| crystal | space group | case | theory | remark | result |
|---|---|---|---|---|---|
| As2Ga5Sb3 | - | (100)-oriented film, roughly 8 Å in thickness, corresponding to a {110} face of the cubic parent | PBEsol | - | cell parameter a 5.908 Å; lattice constant b 21.01 Å; average nearest-neighbour interatomic distance 2.518 Å; out-of-plane distance between the outermost atoms 7.092 Å |
| tungsten boride W2B | I4/mcm, No. 140 | neutral vacant W site, (001) biaxial strain ε = -2%, 24-atom cell, B-rich limit | r²SCAN | - | formation energy E_f 2.1 eV |
| Fe2P-type BaCl2 | - | - | HSE06@PBE | - | calculated energy band gap 5.8 eV |
| MoS2Te2W | P-6m2, No. 187 | S-site As, substitution level 1/8 | rev-vdW-DF2 | doubtful | net μ_spin per cell 0.198 Bohr magnetons; largest on-site spin moment 0.021 Bohr magnetons |